First-principles data

According to optB88-vdW, monoclinic CuAg3Br2Cl6 (space group #8) has an electronic density of states near the Fermi level (within about 0.4 eV) of 0.640 states/eV per atom.
At the r²SCAN+SOC level, a neutral As-on-S antisite in cubic Cu3AsS4 (space group #215) (simulation box of 32 atoms) shows an electronic density of states near the Fermi level (within about 0.4 eV) of 0.388 states/eV per atom.
According to DFT (LDA), Li on the Cu site in tetragonal YScAgCu (space group #99) (substituted fraction x = 1/8) has an electronic density of states near the Fermi level (within about 0.4 eV) of 0.893 states/eV per atom.
At the DFT-r2SCAN level, a neutral Ga vacancy (9-fold site) in monoclinic Sr2ZnGa2 (space group #12) (simulation box of 30 atoms) shows an electronic density of states near the Fermi level (within about 0.4 eV) of 0.566 states/eV per atom.
At the DFT-PBEsol level, Sn substituting for Al (next to 3 N) in Ga3Al3N4As2 (space group P3m1) (1 in 9) shows an electronic density of states near the Fermi level (within about 0.4 eV) of 0.104 states/eV per atom.
According to revTPSS, Pb on the Ru site in hexagonal Ba3ZrRu2O9 (space group #194) (substituted fraction x = 1/4) has an electronic density of states near the Fermi level (within about 0.4 eV) of 0.439 states/eV per atom.
At the DFT-PBEsol level, Ti substituting for Sc (site 2 of 3) in Sc3HfC2Sb2 (space group P3m1) (1 in 12) shows an electronic density of states near the Fermi level (within about 0.4 eV) of 0.439 states/eV per atom.
According to r²SCAN+SOC, a neutral Al vacancy (next to 6 Al, 6 Ni and 2 Pt) in PtNi3Al4 (space group I4/mmm) (32-atom cell) has an electronic density of states near the Fermi level (within about 0.4 eV) of 0.450 states/eV per atom.
At the DFT-HSE06 level, Ta on the Sc site (3-fold site) in hexagonal Sc4P3Te (space group #194) (doped with 3.12% tantalum) shows an electronic density of states near the Fermi level (within about 0.4 eV) of 0.241 states/eV per atom.
At the DFT-r2SCAN level, Se on the N site in Z phase (NbCrN) (substituted fraction x = 1/8) shows an electronic density of states near the Fermi level (within about 0.4 eV) of 0.413 states/eV per atom.
According to DFT-HSE06, rhombohedral Y2NO (space group #166) has an electronic density of states near the Fermi level (within about 0.4 eV) of 0.215 states/eV per atom.
At the optB88-vdW level, Zr2TiPdTe8 (space group Pm) shows an electronic density of states near the Fermi level (within about 0.4 eV) of 0.484 states/eV per atom.
At the DFT-PBEsol level, orthorhombic LaCuNiGe2 (space group #67) shows an electronic density of states near the Fermi level (within about 0.4 eV) of 0.446 states/eV per atom.
At the DFT-r2SCAN level, TiMo6 (space group C2/m) shows an electronic density of states near the Fermi level (within about 0.4 eV) of 0.519 states/eV per atom.
At the DFT-PBEsol level, tetragonal V7Ni (space group #139) shows an electronic density of states near the Fermi level (within about 0.4 eV) of 1.113 states/eV per atom.
According to BEEF-vdW, Cd on the In site (site 3 of 3) in tetragonal NiIn6 (space group #123) (substituted fraction x = 1/24) has an electronic density of states near the Fermi level (within about 0.4 eV) of 0.490 states/eV per atom.
At the HSEsol level, tetragonal RbMnP (space group #129) shows an electronic density of states near the Fermi level (within about 0.4 eV) of 0.429 states/eV per atom and a spin polarization P close to the Fermi level of 20.72 %.
At the DFT-PBEsol level, Ba2CuO2IBr (space group I4mm) (remark: doubtful: it relaxed to a cell whose proportions differ from the given one's by over 8%) shows an electronic density of states near the Fermi level (within about 0.4 eV) of 0.350 states/eV per atom.
At the AM05 level, a neutral Ag-on-Ga antisite (site 1 of 3) in monoclinic Sr3Ag2Ga7 (space group #12) (simulation box of 36 atoms) shows an electronic density of states near the Fermi level (within about 0.4 eV) of 0.404 states/eV per atom.
According to DFT-HSE06, a neutral Pd vacancy (next to 11 Pd and 1 Si) in orthorhombic Pd5Si (space group #63) (simulation box of 36 atoms) has an electronic density of states near the Fermi level (within about 0.4 eV) of 0.460 states/eV per atom.
According to DFT-HSE06, a neutral Cu-on-Pd antisite in orthorhombic Pd4Cu5 (space group #71) (simulation box of 27 atoms) has an electronic density of states near the Fermi level (within about 0.4 eV) of 0.254 states/eV per atom.
According to r²SCAN+SOC, Ti2TaAl9 (space group C2/m) has an electronic density of states near the Fermi level (within about 0.4 eV) of 0.327 states/eV per atom.
According to DFT-HSE06, Cl on the S site in hexagonal Sc2S (space group #186) (substituted fraction x = 1/8) (remark: doubtful: the average over energy may be far from the value at the Fermi level itself, and can even change the other way) has an electronic density of states near the Fermi level (within about 0.4 eV) of 0.719 states/eV per atom.
At the DFT-r2SCAN level, a neutral Ti-on-W antisite in rhombohedral Nb2WTiC4 (space group #160) (simulation box of 32 atoms) shows an electronic density of states near the Fermi level (within about 0.4 eV) of 0.310 states/eV per atom.
At the DFT-r2SCAN level, a neutral Sb-on-Cu antisite in orthorhombic AgCuSbS4 (space group #74) (simulation box of 28 atoms) shows an electronic density of states near the Fermi level (within about 0.4 eV) of 0.438 states/eV per atom.
At the DFT-r2SCAN level, a neutral Sb-on-P antisite (next to 6 Ti) in trigonal ZrTi3Sb2P2 (space group #156) (simulation box of 32 atoms) shows an electronic density of states near the Fermi level (within about 0.4 eV) of 0.420 states/eV per atom.
According to r²SCAN+D3(BJ), monoclinic Sb2Ga2STe5 (space group #8) has an electronic density of states near the Fermi level (within about 0.4 eV) of 0.184 states/eV per atom.
According to DFT (LDA), Zr on the Nb site in cubic NbCo5 (space group #216) (substituted fraction x = 1/4) has an electronic density of states near the Fermi level (within about 0.4 eV) of 1.500 states/eV per atom, a spin polarization P close to the Fermi level of -59.11 %, a total magnetic moment per cell of 21.52 Bohr magnetons and a maximum spin magnetic moment on a single atom of 1.552 Bohr magnetons.
At the DFT-r2SCAN level, Na on the Nb site in trigonal diniobium carbide (space group #164) (substituted fraction x = 1/18) shows an electronic density of states near the Fermi level (within about 0.4 eV) of 0.454 states/eV per atom.
At the DFT (LDA) level, VCr3Ru4 (space group Im-3m) shows an electronic density of states near the Fermi level (within about 0.4 eV) of 1.488 states/eV per atom, a spin polarization P close to the Fermi level of 39.03 % and a maximum spin magnetic moment on a single atom of 1.626 Bohr magnetons.
According to r²SCAN+SOC, a neutral Ga vacancy (6-fold site) in rhombohedral Pd6Ga8Al (space group #148) (simulation box of 30 atoms) has an electronic density of states near the Fermi level (within about 0.4 eV) of 0.257 states/eV per atom.
According to DFT-r2SCAN, monoclinic TaNbCr3Co (space group #10) has an electronic density of states near the Fermi level (within about 0.4 eV) of 0.832 states/eV per atom, a spin polarization P close to the Fermi level of -6.26 % and a maximum spin magnetic moment on a single atom of 1.621 Bohr magnetons.